DFT results

SnHfSe₂Te₂ (#156) | r²SCAN+rVV10 | electronic density of states near the Fermi level (within about 0.2 eV): 0.145 states/eV per atom
SnPb₄S₃Se₂ (#44), under biaxial strain of -3% in the (100) plane | LDA | elastic strain energy: 18.18 meV per atom | mean biaxial stress (tension positive): -3.888 GPa